Computed values

| crystal | symmetry | system | theory | remark | result |
|---|---|---|---|---|---|
| N atom adsorbed on Rh(211) at a NH precoverage of 9.4 nm⁻² | - | surface cell area 1.07 nm² | RPBE//rev-vdW-DF2 | the same calculation in rev-vdW-DF2 missed its lab check on clean surfaces; the layer rearranges into a higher form than its reference, and a lower one may exist | formation energy referenced to gas-phase NH3 and H2 2.18 eV; ΔΔE_ads vs. clean surface (positive = weaker binding) 1.60 eV |
| NH2 coadsorbed with acac on Ir(211) (acac preadsorbed at 1.6 nm⁻²) | - | 1.82 nm² cell, acac: acetylacetonate | rev-vdW-DF2 | this method missed its lab check on clean surfaces; the layer has a lower arrangement that the search missed; the search may have missed a lower arrangement of the layer | formation energy referenced to gas-phase NH3 and H2 -1.15 eV |
| near-interfacial K_i defect in an a-SiO2/a-InGaZnO4 stack | - | 2.0 Å into the amorphous SiO2 from interface 2, bonded to 6 O at charge +1, Fermi level at the VBM of amorphous InGaZnO4, against bcc K | r2SCAN | one site in one model; not checked against measurements | E^f (q = +1) -4.24 eV |
| elemental silver | Fm-3m, No. 225 | neutral single vacancy | PBEsol on r2SCAN geometries | not checked against measurements | formation energy 0.99 eV |
| interstitial O in amorphous In-Ga-Zn-O with an In:Ga:Zn atomic ratio of 2:1:2 | - | site adopting a peroxide structure at charge 0, where one O sits 2.12 Å from Ga and 2.23 Å from In, and the other 1.94 Å from Ga and 1.97 Å from Zn, electron chemical potential at the CBM, energies relative to ½O2 | HSE06 | a learned potential made the glass; not checked against measurements, and a related check on crystals missed; a single hole may be bound too weakly; one site in one model; includes a lasting rearrangement of the glass | defect formation energy E^f[X^q] for q = -1 0.51 eV |
| interstitial O in amorphous In-Ga-Zn oxide (In:Ga:Zn = 1:1:2) | - | at a site where it rests at charge 0 as a peroxide ion, with O bonded to Ga at 1.89 Å, Ga at 1.97 Å, and O bonded to Zn at 2.10 Å, In at 2.14 Å, Fermi level at the conduction band minimum, against ½O2 | HISS | a learned potential made the glass; not checked against measurements, and a related check on crystals missed; one site in one model; includes a lasting rearrangement of the glass | defect formation energy E^f[X^q] for q = -2 -2.07 eV |
| adsorbed CHNC on Co/Si-terminated CoSi2(110) | - | - | RPBE//rev-vdW-DF2 | the same calculation in rev-vdW-DF2 missed its lab check | formation energy referenced to gas-phase CH4, NH3 and H2 4.51 eV |
| near-interface V_As in a pseudomorphic Al0.25Ga0.75As/GaAs(001) heterostructure | - | 5.0 Å into the Al0.25Ga0.75As from interface 1, at a site bonded to 1 Al + 3 Ga, Fermi level at the VBM of GaAs, against grey As | HISS | one site in one model; the defect moves or rebonds away from this site; not converged with the cell's size; not checked against measurements | E^f (q = -3) 7.68 eV |
| atomic N adsorbed on Ru(0001) precovered with 1.3 dmbd per nm² | - | 1.59 nm² cell, dmbd: 2,3-dimethylbutadiene | rev-vdW-DF2 | this method missed its lab check on clean surfaces | formation energy referenced to gas-phase NH3 and H2 -0.42 eV |
| adsorbed CH2C(CH)O on Al/Ru-terminated RuAl(110) | - | - | optB88-vdW//rev-vdW-DF2 | the same calculation in rev-vdW-DF2 missed its lab check | formation energy referenced to gas-phase CH4, H2O and H2 2.57 eV |
| CH2CHCH on η2-CuAl(001), Al/Cu termination, axes chosen so that b < c < a | - | - | rev-vdW-DF2 | this method missed its lab check | formation energy referenced to gas-phase CH4 and H2 2.65 eV |
| interstitially incorporated H close to where the SiO2 film meets the 4H-SiC(11-20) substrate | - | 0.1 Å into the amorphous SiO2 from interface 1, bonded to 1 C at charge +1, bonded to 2 Si at charge -1, Fermi level at the VBM of 4H-SiC, against H2 molecules | r2SCAN | one site in one model; its depth differs with its charge; not checked against measurements | E^f (q = -1) 3.65 eV |
| one F atom replacing one O atom in amorphous Ga-Zn oxide (Ga:Zn atomic ratio 2:1) | - | at an O site with original Ga–O bond lengths of 1.89, 1.93 and 1.96 Å, EF at the CBM, referenced to ½F2 and ½O2 | HSE06 (relaxed in HSE06) | a learned potential made the glass; not checked against measurements; one site in one model; includes a lasting rearrangement of the glass | defect formation energy E^f[X^q] for q = +1 -0.55 eV |
| N_O defect near the Al2O3-on-GaN(0001) interface | - | 2.7 Å into the amorphous Al2O3 from interface 1, the Ga face, (0001), of GaN against Al2O3, at a site bonded to 3 Al, Fermi level at the VBM of GaN, against N2 molecules and O2 molecules | HISS | one site in one model; includes a wider rearrangement of the stack; not converged with the cell's size; not checked against measurements | E^f (q = +1) 4.52 eV |
| interstitial H near the interface of SiO2 on Si(001) (model 2) | - | 7.0 Å into the Si from interface 2, bonded to 2 Si at charge +1, bonded to 1 Si at charge -1, Fermi level at the VBM of Si, against H2 molecules | r2SCAN | one site in one model; not checked against measurements | E^f (q = +1) 1.03 eV; E^f (q = 0) 1.58 eV |
| interstitial O near the interface of Al2O3 on cation-terminated In0.5Ga0.5As(001) | - | 6.0 Å into the In0.5Ga0.5As from interface 2, the lower cation-terminated (001) face of In0.5Ga0.5As against Al2O3, bonded to 1 As + 1 Ga + 1 In at charge +2, bonded to 2 Ga + 2 In at charge -2, Fermi level at the VBM of In0.5Ga0.5As, against O2 molecules | HISS | one site in one model; its depth differs with its charge; not checked against measurements | E^f (q = +2) -1.59 eV; E^f (q = +1) -1.22 eV; E^f (q = -2) 1.40 eV |
| N atom adsorbed on Mo(110) at a CH2CHCHCH2 precoverage of 1.8 nm⁻² | - | surface cell area 1.12 nm² | r2SCAN+rVV10//rev-vdW-DF2 | the same calculation in rev-vdW-DF2 missed its lab check on clean surfaces; the layer has a lower arrangement that the search missed | formation energy referenced to gas-phase NH3 and H2 -1.11 eV; ΔΔE_ads vs. clean surface (positive = weaker binding) -0.16 eV |
| O vacancy near the interface of an amorphous HfO2 layer on a WS2 monolayer | - | 4.3 Å from interface 2 on the amorphous HfO2 side, site bound to 4 Hf, Fermi energy at the valence band edge of the WS2 monolayer, chemical potential from molecular O2 | r2SCAN+rVV10 | one site in one model; not checked against measurements | E^f (q = +1) 3.70 eV; E^f (q = 0) 5.97 eV |
| CNH(ads) on NiAl(100) with Al termination | - | - | RPBE//rev-vdW-DF2 | the same calculation in rev-vdW-DF2 missed its lab check | formation energy referenced to gas-phase CH4, NH3 and H2 1.64 eV |
| SiH3SiH2SiH2* on TaSi2(10-12) (Si-terminated) with 6.5 I per nm² pre-adsorbed | - | surface cell area 1.53 nm² | optB88-vdW//rev-vdW-DF2 | the same calculation in rev-vdW-DF2 missed its lab check on clean surfaces; an adsorbed state may be short-lived; the search may have missed a lower arrangement of the layer | formation energy referenced to gas-phase SiH4 and H2 0.71 eV; ΔΔE_ads vs. clean surface (positive = weaker binding) 2.05 eV |
| an In vacancy near the interface of pseudomorphic In0.5Ga0.5As on InP(001) | - | 6.7 Å into the InP from interface 1, at a site bonded to 4 P, Fermi level at the VBM of In0.5Ga0.5As, against tetragonal In | r2SCAN | one site in one model; not checked against measurements | E^f (q = -2) 4.46 eV; E^f (q = -3) 4.74 eV |
| SiH2I(ads) on Si-terminated t-WSi2(112) with preadsorbed Si (14.5 nm⁻²) | - | surface cell area 1.24 nm² | rev-vdW-DF2 | this method missed its lab check on clean surfaces; an adsorbed state may be short-lived; the search may have missed a lower arrangement of the layer | formation energy referenced to gas-phase SiH4, HI and H2 -1.79 eV |
| CHCHCHCH adsorbed on Al-terminated Ni2Al3(10-11) | - | - | optB88-vdW//rev-vdW-DF2 | the same calculation in rev-vdW-DF2 missed its lab check | formation energy referenced to gas-phase CH4 and H2 3.67 eV |
| CH on Si-terminated Mo3Si(110) with 17.7 preadsorbed Si atoms per nm² | - | surface cell area 1.35 nm² | RPBE//rev-vdW-DF2 | the same calculation in rev-vdW-DF2 missed its lab check on clean surfaces; the surface itself rearranges; an adsorbed state may be short-lived; the search may have missed a lower arrangement of the layer | formation energy referenced to gas-phase CH4 and H2 1.14 eV; ΔΔE_ads vs. clean surface (positive = weaker binding) -0.53 eV |
| SiH2I adsorbed on Si-terminated tetragonal MoSi2(112) precovered with 3.6 (Cp) per nm² | - | surface cell area 1.65 nm² | rev-vdW-DF2 | this method missed its lab check on clean surfaces; the layer rearranges into a higher form than its reference, and a lower one may exist; the search may have missed a lower arrangement of the layer | formation energy referenced to gas-phase SiH4, HI and H2 -0.70 eV |
| V_O in amorphous In-Si-O (In:Si = 5:1 at. ratio) | - | mean over 5 O sites surrounded by 3 In, EF at the conduction-band minimum, referenced to ½O2 | HSE06 | a learned potential made the glass; not checked against measurements | defect formation energy E^f[X^q] for q = +2 2.65 eV |
| O vacancy near the interface of SiO2 on polar Al0.25Ga0.75N surfaces | - | a-SiO2/Al0.25Ga0.75N(000-1) N-face, interface 2, 2.7 Å into the a-SiO2, site bonded to 2 Si, EF = E_VBM(Al0.25Ga0.75N), O2 molecule reference | HSE06 | one site in one model; not converged with the cell's size; not checked against measurements | E^f (q = +1) 3.13 eV |
| near-interfacial O_i defect in an a-HfO2/a-InGaZn4O7 stack | - | host a-InGaZn4O7, depth from interface 2: 1.0 Å, bonded neighbors: 2 O at q = +2, 2 Hf and 1 Zn at q = -2, Fermi level: VBM of a-InGaZn4O7, reservoir: O2 molecules | HISS | one site in one model; not converged with the cell's size; its depth differs with its charge; not checked against measurements | E^f (q = -1) 3.83 eV |
| single Cl-for-O substitution in an amorphous oxide with cation composition In:Ga:Zn = 5:1:6 | - | Fermi level at the conduction band edge, reference states ½Cl2 and ½O2, oxygen site with original nearest neighbors Ga (1.82 Å) and In (2.13, 2.19 Å) | HSE06 | a learned potential made the glass; not checked against measurements; one site in one model; the ion has left its site, so it's more like an interstitial near a neutral vacancy; includes a lasting rearrangement of the glass | defect formation energy E^f[X^q] for q = -1 3.86 eV |
| SiHI2 adsorbed on CsCl-type RuSi(110), Ru/Si termination, F precoverage 12.3 nm⁻² | - | surface cell area 0.97 nm² | r2SCAN+rVV10//rev-vdW-DF2 | the same calculation in rev-vdW-DF2 missed its lab check on clean surfaces; the surface itself rearranges; the layer rearranges into a lower form than its reference; the layer has a lower arrangement that the search missed; may include a further rebuilding of the surface | formation energy referenced to gas-phase HI, SiH4 and H2 -3.11 eV |
| N_O near the SiO2/GaN polar-face interfaces | - | 2.6 Å into the amorphous SiO2 from interface 2, the N face, (000-1), of GaN against SiO2, at a site bonded to 2 Si, Fermi level at the VBM of GaN, against N2 molecules and O2 molecules | HISS | one site in one model; includes a wider rearrangement of the stack; not converged with the cell's size; not checked against measurements | E^f (q = +2) 2.63 eV |
| interstitial O at the interface between SiO2 and Si0.75Ge0.25(001) strained to the Si lattice | - | 0.1 Å into the Si0.75Ge0.25 from interface 1, bonded to 2 Si at charge 0, bonded to 2 Si at charge -2, Fermi level at the VBM of Si0.75Ge0.25, against O2 molecules | r2SCAN | one site in one model; its rebonding leaves an atom further out short of a bond; not checked against measurements | E^f (q = -1) -0.98 eV; E^f (q = -2) -0.45 eV |